* Ba7Bi8O24 (P-4m2): DFT-r2SCAN least plasma energy over polarisations 3.52 eV, ratio of the second-greatest to the greatest of the three principal plasma energies 0.97, share of sunlight that a flat surface absorbs 56 %, transmittance of daylight through a film 10 nm thick 87 %, plasmonic quality −ε1/ε2 at 633 nm 0.00, reflectance at 633 nm 3 %
* Na2Li10Sn3Sb (P4/mmm): DFT-r2SCAN least plasma energy over polarisations 4.09 eV, ratio of the second-greatest to the greatest of the three principal plasma energies 0.97, share of sunlight that a flat surface absorbs 46 %, transmittance of daylight through a film 10 nm thick 88 %, plasmonic quality −ε1/ε2 at 633 nm 0.00, reflectance at 633 nm 3 %
* Cs2Cu5LiSe6 (P-4m2): DFT-r2SCAN least plasma energy over polarisations 0.83 eV, ratio of the second-greatest to the greatest of the three principal plasma energies 1, share of sunlight that a flat surface absorbs 62 %, transmittance of daylight through a film 200 nm thick 7 %, plasmonic quality −ε1/ε2 at 555 nm 0.00, reflectance at 555 nm 16 %
* Li16Cu32GaGe3Si12 (Im-3m), wavelength: 633, thickness: 10: DFT-PBEsol least plasma energy over polarisations 5.99 eV, ratio of the second-greatest to the greatest of the three principal plasma energies 1, width of the clear window above the lowest plasmon 0.00 eV, reflectance at 633 nm 43 %, plasmonic quality −ε1/ε2 at 633 nm 0.73, lightness L* 60